Calculated properties

InAgSTe in I2₁2₁2₁ by PBE (remark: doubtful: it includes the strain energy of another functional's geometry) -> energy of formation -0.31 eV per atom
SnInAuO₄ in Pmc2₁ by SevenNet-l3i5 (machine-learned potential) -> energy of formation -1.08 eV per atom